{"compound": "PtSe2/PtTeSe van der Waals heterostructure", "method": "HSE06 with r2SCAN's spin-orbit shift", "theoretical band gap Eg of PtTeSe [eV]": 1.13, "theoretical band gap Eg of PtSe2 [eV]": 1.74}
{"compound": "MoSSe/phosphorene van der Waals heterostructure", "method": "HSE06 with r2SCAN's spin-orbit shift", "theoretical band gap Eg of phosphorene [eV]": 1.55, "theoretical band gap Eg of MoSSe [eV]": 1.94}